Simulation summary

1. a shorted capacitor of polar (Pca21) Hf0.5Zr0.5O2 (111) between Ru(0001) electrodes, 6 cation planes thick, ordered alloy, hcp Ru strained to fit the film, abrupt single-domain model, polarization counted from cubic fluorite, polarized from bottom to top, with one O vacancy just under cation plane 3 from the bottom (by its place in the cubic fluorite), on a site that is threefold in the bulk, one per 45 Å², neutral cell, planes counted from the interface that the polarization points away from: r2SCAN+rVV10 (remark: not checked against measurements) shift of the local bands in cation layer 1 caused by the defect, measured from the Fermi energy -0.31 eV, shift of the local bands in cation layer 2 caused by the defect, measured from the Fermi energy -0.80 eV, shift of the local bands in cation layer 3 caused by the defect, measured from the Fermi energy -0.88 eV, shift of the local bands in cation layer 4 caused by the defect, measured from the Fermi energy -0.72 eV, shift of the local bands in cation layer 5 caused by the defect, measured from the Fermi energy -0.37 eV, shift of the local bands in cation layer 6 caused by the defect, measured from the Fermi energy -0.06 eV
2. shorted metal-insulator-metal capacitor with MoSi2(110) electrodes and a wurtzite AlN(0001) dielectric, 8 cation planes thick, tetragonal MoSi2 strained to fit the film, abrupt single-domain model, polarized from bottom to top, with one N moved from the film's outermost layer into the electrode at the bottom interface, one per 75 Å², neutral cell, planes counted from the interface that the polarization points away from: r2SCAN+rVV10 (remark: not checked against measurements; an electrode reconstructed) shift of the local bands in cation layer 1 caused by the defect, measured from the Fermi energy -0.31 eV, shift of the local bands in cation layer 2 caused by the defect, measured from the Fermi energy -0.26 eV, shift of the local bands in cation layer 3 caused by the defect, measured from the Fermi energy -0.21 eV, shift of the local bands in cation layer 4 caused by the defect, measured from the Fermi energy -0.16 eV, shift of the local bands in cation layer 5 caused by the defect, measured from the Fermi energy -0.12 eV, shift of the local bands in cation layer 6 caused by the defect, measured from the Fermi energy -0.07 eV